Formula	Space group	Case	Functional	Remark	Result
AlN	P6₃mc, no. 186	PKA on the Al sublattice, wurtzite phase, 106 eV PKA bonded to 4 N, 192 atoms, T = 0 K, launched ~3° off [0001̄] and 69° off the vector to a bonded neighbor, aimed to miss the N atom 3.1 Å ahead by 0.2 Å, one MD run	r²SCAN	not checked against measurements	E_stored (relaxed defect configuration) 11.96 eV
Si vacancy near the interface of nitrided SiO2 on Si0.75Ge0.25(110) strained to Si	-	at a depth of 8.5 Å in the Si₀.₇₅Ge₀.₂₅ from interface 1, with 3 Ge + 1 Si as nearest neighbors	HSE	one site in one model; shallow levels aren't counted	charge state with minimum formation energy at the Si₀.₇₅Ge₀.₂₅ VBM 0.00 e; q (EF at Si₀.₇₅Ge₀.₂₅ CBM) -2 e
fivefold site on the (011̄2) surface of GaF₃	-	reaction Ga* + 3 F* + HBr(g) → Ga vacancy + GaF2Br(g) + HF(g) at a top Ga atom (originally bonded to 5 F), 2.01 nm² surface cell	RPBE//r2SCAN+rVV10	r2SCAN+rVV10 missed its lab check on which materials etch	overall reaction energy, normalized per atom removed 1.73 eV
gallium on the arsenic site near the Al₂O₃/GaAs(001) interface (As-terminated GaAs)	-	9.4 Å into the GaAs from interface 2, the lower As-terminated (001) face of GaAs against Al2O3, at a site bonded to 4 Ga	HSE	one site in one model	net spin moment of the cell at charge -2 0.00 Bohr magnetons; shortest bond length of the Ga atom, to Ga, charge state -2 2.374 Å; IAO charge of the Ga atom, charge state -2 -0.39 e